Simulation summary

At the r2SCAN level, Mo5V6Ge (space group Immm, #71) shows a real permittivity ε′ at 633 nm of -1.9 and an imaginary part of the dielectric function at 633 nm of 31.
According to r2SCAN, ZnPdBa (space group P63/mmc, #194) has a real permittivity ε′ at 633 nm of -5.6 and an imaginary part of the dielectric function at 633 nm of 14.